First-principles data

formula	system	theory	remark	change in adsorption energy from the clean surface (positive if weaker) [eV]
TiI4 adsorbed on Al-terminated γ-TiAl(110) precovered with 3.7 CH3CH(CH2)CH3 per nm²	slab cell with a surface area of 1.37 nm²	optB88-vdW//rev-vdW-DF2	the same calculation in rev-vdW-DF2 missed its lab check on clean surfaces; the surface itself rearranges; an adsorbed state may be short-lived; may include a further rebuilding of the surface; it binds differently on the clean surface	0.14
SiHCl2 adsorbed on Si-terminated tetragonal MoSi2(112) precovered with 5.6 I per nm²	1.24 nm² cell	RPBE//rev-vdW-DF2	the same calculation in rev-vdW-DF2 missed its lab check on clean surfaces; the surface itself rearranges; the layer rearranges into a higher form than its reference, and a lower one may exist; an adsorbed state may be short-lived; the search may have missed a lower arrangement of the layer	2.08
Cu(Me-amd) adsorbed on Al-terminated θ-CuAl2(001) precovered with 2.2 Me-amd per nm²	1.83 nm² cell, Me-amd: N,N'-dimethylacetamidinate	RPBE//rev-vdW-DF2	the same calculation in rev-vdW-DF2 missed its lab check on clean surfaces; the surface itself rearranges; it may split as it lands; an adsorbed state may be short-lived; the layer has a lower arrangement that the search missed; the clean surface's cell may differ in width	1.42
NO on Ru(0001) with 1.3 cod nm⁻² preadsorbed	1.59 nm² cell, cod: 1,5-cyclooctadiene	rev-vdW-DF2	this method missed its lab check on clean surfaces; the clean surface's cell may differ in width	-0.14
CHOH/Ir(211) (methylcyclopentadienyl precoverage 1.6 nm⁻²)	slab cell with a surface area of 1.82 nm²	r²SCAN+rVV10//rev-vdW-DF2	the same calculation in rev-vdW-DF2 missed its lab check on clean surfaces; the clean surface's cell may differ in width	-0.02
SiH3SiH2SiH2 adsorbed on Si-terminated CoSi2(111) precovered with 9.0 Cl per nm²	slab cell with a surface area of 1.12 nm²	RPBE//rev-vdW-DF2	the same calculation in rev-vdW-DF2 missed its lab check on clean surfaces; the surface itself rearranges; the layer rearranges into a higher form than its reference, and a lower one may exist; a pose with a barely broken bond is lower; an adsorbed state may be short-lived; may include a further rebuilding of the surface; the clean surface was searched harder than the layer	2.25
TiI4 adsorbed on Si-terminated C54-TiSi2(111) precovered with 8.8 CH3 per nm²	1.36 nm² cell	r²SCAN+rVV10//rev-vdW-DF2	the same calculation in rev-vdW-DF2 missed its lab check on clean surfaces; the surface itself rearranges; an adsorbed state may be short-lived; may include a further rebuilding of the surface; it binds differently on the clean surface	0.74
Si2Cl6 adsorbed on Co/Si-terminated CoSi(100) precovered with 13.7 Si per nm²	1.17 nm² cell	optB88-vdW//rev-vdW-DF2	the same calculation in rev-vdW-DF2 missed its lab check on clean surfaces; an adsorbed state may be short-lived; it binds differently on the clean surface	0.99
AlH(CH3)2 on the Al-terminated RuAl(100) surface with a precoverage of 3.1 Cp per nm²	slab cell with a surface area of 1.61 nm²	r²SCAN+rVV10//rev-vdW-DF2	the same calculation in rev-vdW-DF2 missed its lab check on clean surfaces; an adsorbed state may be short-lived; the clean surface's cell may differ in width; it binds differently on the clean surface	1.09
Mo(C6H6)(CO)3 adsorbed on CO-precovered Mo(110) with 9.1 CO per nm²	slab cell with a surface area of 1.75 nm²	optB88-vdW//rev-vdW-DF2	the same calculation in rev-vdW-DF2 missed its lab check on clean surfaces; it may split as it lands	0.39
SiHCl2 adsorbed on Ni/Si-terminated NiSi(111) precovered with 0.6 iPr-dad per nm²	1.54 nm² cell, iPr-dad: 1,4-diisopropyl-1,4-diazabutadiene	optB88-vdW//rev-vdW-DF2	the same calculation in rev-vdW-DF2 missed its lab check on clean surfaces; the clean surface's cell may differ in width	-0.19
TaCl5 adsorbed on Si-terminated TaSi2(10-12) precovered with 7.9 Cl per nm²	slab cell with a surface area of 1.53 nm²	rev-vdW-DF2	this method missed its lab check on clean surfaces; the surface itself rearranges; the layer rearranges into a lower form than its reference; may include a further rebuilding of the surface; the clean surface was searched harder than the layer; it binds differently on the clean surface	1.39
CH3 on Al/Sc-terminated Al3Sc(111) with preadsorbed acac (2.5 nm⁻²)	2.03 nm² cell, acac: acetylacetonate	optB88-vdW//rev-vdW-DF2	the same calculation in rev-vdW-DF2 missed its lab check on clean surfaces; the clean surface's cell may differ in width	0.16
WO2* on Si-terminated tetragonal WSi2(112) with O* preadsorbed at 12.1 nm⁻²	slab cell with a surface area of 1.24 nm²	optB88-vdW//rev-vdW-DF2	the same calculation in rev-vdW-DF2 missed its lab check on clean surfaces; the surface itself rearranges; the layer rearranges into a higher form than its reference, and a lower one may exist; an adsorbed state may be short-lived; may include a further rebuilding of the surface; the clean surface was searched harder than the layer	0.90
Si2H6 on Ru/Si-terminated CsCl-type RuSi(110) precovered with 13.4 O atoms per square nanometre	slab cell with a surface area of 0.97 nm²	optB88-vdW//rev-vdW-DF2	the same calculation in rev-vdW-DF2 missed its lab check on clean surfaces; the surface itself rearranges; it may split as it lands; an adsorbate has partly split; the layer has a lower arrangement that the search missed; may include a further rebuilding of the surface; it binds differently on the clean surface	2.01
CH3 on Cp-precovered Rh(111) (1.9 Cp/nm²)	slab cell with a surface area of 1.57 nm²	rev-vdW-DF2	this method missed its lab check on clean surfaces; the clean surface's cell may differ in width	0.13
Ni(CH2CHCH2)(CH2CCH2) adsorbed on Ni-terminated δ-Ni2Si(100) (axes b < a < c) precovered with 8.6 SiCl per nm²	1.05 nm² cell	r²SCAN+rVV10//rev-vdW-DF2	the same calculation in rev-vdW-DF2 missed its lab check on clean surfaces; the surface itself rearranges; the layer rearranges into a lower form than its reference; an adsorbed state may be short-lived; it binds differently on the clean surface	3.61
Ni(CH2CHCH2)2 on Al/Ni-terminated NiAl(110) with 5.3 preadsorbed C2H5 per nm²	slab cell with a surface area of 0.94 nm²	rev-vdW-DF2	this method missed its lab check on clean surfaces; the layer has a lower arrangement that the search missed; it binds differently on the clean surface	0.50
TiF4 adsorbed on Al-terminated Al3Ti(110) precovered with 17.1 H per nm²	1.4 nm² cell	RPBE//rev-vdW-DF2	the same calculation in rev-vdW-DF2 missed its lab check on clean surfaces; the search may have missed a lower arrangement of the layer; it binds differently on the clean surface	0.85